DFT results

ThGeTe(001) [P4/nmm, no. 129] by r²SCAN → work function 4.7 eV
ordered BeTe0.25Se0.75(110) [I-42m, no. 121] by band alignment in G0W0 (on r2SCAN's bands) → IP (G0W0) 7.02 eV